Task: estimate the PBE result for a (100) slab of AlGeNa [P4/nmm] (8.4 Å thick layer) (remark: doubtful).
Answer: density of electronic states g(E) within roughly 0.2 eV on either side of the Fermi level 0.118 states/eV per atom

Q: What does PBE give for a (100) slab of GeSiW [I4mm] (8.2 Å thick layer)?
A: The density of electronic states g(E) within roughly 0.2 eV on either side of the Fermi level is 0.557 states/eV per atom.

Q: What does PBEsol give for a (0001) slab of β-trisilicon tetranitride [P63/m] (4.4 Å thick layer)?
A: The ionization potential is 5.9 eV.

Q: What does PBE give for a v(Ti)^{0} center in C3Hf2Ti [P-3m1] (24-atom supercell, referenced to the pure elements)?
A: The E_form is 8.9 eV.